Simulation summary

r2SCAN run on titanium disilicide (TiSi2) (space group Cmcm), He bound to the Si vacancy, energetically preferred site on the silicon sublattice, helium adjacent to 6 Ti and 6 Si (remark: not checked against measurements) finished: interstitial He–vacancy binding energy without zero-point correction (positive = attractive) = 2.37 eV, ZPE-corrected binding energy of interstitial helium to the vacancy (positive for attraction) = 2.43 eV
r²SCAN+rVV10 on rescaled r²SCAN geometries run on molybdenum mononitride (MoN) (space group Pnma), He bound to the Mo vacancy, He coordinated by 6 N and 4 Mo (remark: not checked against measurements) finished: interstitial He–vacancy binding energy without zero-point correction (positive = attractive) = 3.12 eV, Eb(He–vacancy) for interstitial He (positive = bound, incl. r²SCAN ZPE) = 3.17 eV
r²SCAN+rVV10 on rescaled r²SCAN geometries run on CoSi2 (space group Fm-3m), He trapped at a vacancy of Co, He next to 8 Si and 5 Co (remark: not checked against measurements; a site further from the vacancy may bind it more) finished: interstitial He–vacancy binding energy without zero-point correction (positive = attractive) = -0.04 eV, Eb(He–vacancy) for interstitial He (positive = bound, incl. r²SCAN ZPE) = -0.04 eV
r2SCAN run on tantalum (Ta) (space group Im-3m), He–vacancy complex, nearest neighbors of He: 14 Ta (remark: not checked against measurements) finished: interstitial He–vacancy binding energy without zero-point correction (positive = attractive) = 1.50 eV, ZPE-corrected binding energy of interstitial helium to the vacancy (positive for attraction) = 1.54 eV